Simulation summary

At the DFT-PBEsol level, AuPbBi (space group P3m1, no. 156) shows a formation energy from the elements of -0.01 eV per atom. According to DFT-PBEsol, Au2AlBO4 (space group I-4, no. 82) has a formation energy from the elements of -1.38 eV per atom.